| Formula | Symmetry | Theory | Result |
|---|---|---|---|
| La6AuIn | I4/mmm, #139 | r2SCAN | number of 5d electrons per lanthanum atom in filled states 2.3; lanthanum 5d band centre (filled states only, Fermi level at zero) -1.12 eV; number of 4f electrons per lanthanum atom in filled states 0.1; lanthanum 4f band centre (filled states only, Fermi level at zero) -0.79 eV; number of 5d electrons per gold atom in filled states 9.6; gold 5d band centre (filled states only, Fermi level at zero) -4.49 eV |
| Gd2Si2O7 | P41212 | r2SCAN | number of 5d electrons per gadolinium atom in filled states 1.1; centre of gravity of the occupied Gd 5d states with respect to the top of the valence band -2.71 eV; number of 4f electrons per gadolinium atom in filled states 7.1; centre of gravity of the occupied Gd 4f states with respect to the top of the valence band -1.95 eV; number of 3p electrons per silicon atom in filled states 0.9; centre of gravity of the occupied Si 3p states with respect to the top of the valence band -3.87 eV |
| Tl2Hg2ZrCl6 | C2/m, #12 | r2SCAN+rVV10 | number of 6s electrons per thallium atom in filled states 1.9; centre of gravity of the occupied Tl 6s states with respect to the top of the valence band -4.27 eV; number of 6p electrons per thallium atom in filled states 0.9; number of 5d electrons per mercury atom in filled states 10; centre of gravity of the occupied Hg 5d states with respect to the top of the valence band -4.84 eV; number of 4d electrons per zirconium atom in filled states 2.4 |
| NiPt3Ge4 | Pm, #6 | r2SCAN | number of 3d electrons per nickel atom in filled states 8.9; nickel 3d band centre (filled states only, Fermi level at zero) -2.36 eV; number of 5d electrons per platinum atom in filled states 8.9; platinum 5d band centre (filled states only, Fermi level at zero) -4.41 eV; number of 4s electrons per germanium atom in filled states 1.5; germanium 4s band centre (filled states only, Fermi level at zero) -9.40 eV |
| LaAg2Sn | Fm-3m, #225 | r2SCAN | number of 5s electrons per tin atom in filled states 1.5; tin 5s band centre (filled states only, Fermi level at zero) -7.67 eV; number of 5p electrons per tin atom in filled states 3.1; tin 5p band centre (filled states only, Fermi level at zero) -2.65 eV |
| BaPd5P2 | Immm, #71 | r2SCAN | number of 5p electrons per barium atom in filled states 6.0; barium 5p band centre (filled states only, Fermi level at zero) -13.43 eV; number of 4d electrons per palladium atom in filled states 9.3; palladium 4d band centre (filled states only, Fermi level at zero) -3.17 eV; number of 3p electrons per phosphorus atom in filled states 3.7; phosphorus 3p band centre (filled states only, Fermi level at zero) -4.51 eV |
| Ag6GaAl | P4/mmm | r2SCAN | number of 4d electrons per silver atom in filled states 9.8; silver 4d band centre (filled states only, Fermi level at zero) -5.20 eV; number of 4s electrons per gallium atom in filled states 1.5; gallium 4s band centre (filled states only, Fermi level at zero) -6.39 eV; number of 4p electrons per gallium atom in filled states 2.6; gallium 4p band centre (filled states only, Fermi level at zero) -3.32 eV |
| Cs3Ba2PuO6 | C2/m, #12 | r2SCAN+U | number of 5f electrons per plutonium atom in filled states 4.6; centre of gravity of the occupied Pu 5f states with respect to the top of the valence band -1.57 eV; number of 2p electrons per oxygen atom in filled states 5.1; centre of gravity of the occupied O 2p states with respect to the top of the valence band -1.78 eV |